DFT results

With hybrid DFT (HSE06), we obtain for a regular Zn atom (as a self-trapping site) near the interface of amorphous Al2O3 on amorphous InGaZn4O7 (0.4 Å into the amorphous InGaZn4O7 from interface 2, at a site bonded to 4 O, Fermi level at the VBM of amorphous InGaZn4O7) (remark: one site in one model; not checked against measurements) a ΔE_f for charge 0 relative to the neutral site as built of 0.00 eV. With HISS, we obtain for a regular Si atom (as a self-trapping site) near the interface of HfO2/SiO2 on Si(110) (0.2 Å into the amorphous HfO2 from interface 3, the second interface of SiO2 with HfO2, at a site bonded to 4 O, Fermi level at the VBM of Si) (remark: one site in one model; not checked against measurements) a ΔE_f for charge 0 relative to the neutral site as built of 0.00 eV. Calculations on a regular Si atom (as a self-trapping site) near the interface of HfO2/SiO2 on Si0.75Ge0.25(001) strained to Si (2.4 Å into the amorphous SiO2 from interface 4, the lower (001) face of Si0.75Ge0.25 against SiO2, at a site bonded to 4 O, Fermi level at the VBM of Si0.75Ge0.25) with DFT (r2SCAN) (remark: one site in one model; not checked against measurements) yield a ΔE_f for charge 0 relative to the neutral site as built of 0.00 eV.